monoclinic perovskite BiMnO₃ in C2/c, No. 15, FM spin arrangement by HSE06 → magnetization M 0.80 Bohr magnetons per atom; vs experiment: BiMnO3 (monoclinic perovskite, C2/c): saturation moment per atom = 0.72 μB
tetragonal Tl₂MnF₄ in I4/mmm, No. 139 by WC → magnetization M 0.71 Bohr magnetons per atom
tetragonal Mn₃Fe₃PtPd in P4mm, No. 99, in the unit cell of Mn₃Fe₃PtNi by r2SCAN → magnetization M 2.61 Bohr magnetons per atom
monoclinic NbFe₂Co₈ in C2/m, No. 12, [010]–[100] shear strain: +1.8% by PBEsol → magnetization M 1.28 Bohr magnetons per atom